crystal & symmetry & system & theory & electronic DOS in a window of about ±0.4 eV centered on the Fermi energy [states/eV per atom] & spin polarization ratio near the Fermi energy [%] & net magnetic moment of the simulation cell (spin only) [Bohr magnetons] & largest local magnetic moment (spin contribution) [Bohr magnetons] \\
\hline
tetragonal RhCo$_{2}$Ni$_{3}$Al$_{6}$ & P4/mmm & V$_\text{Co}^{0}$ center, 48 atoms per supercell & r²SCAN+rVV10 & 0.378 & 5.17 & 5.859 & 0.939 \\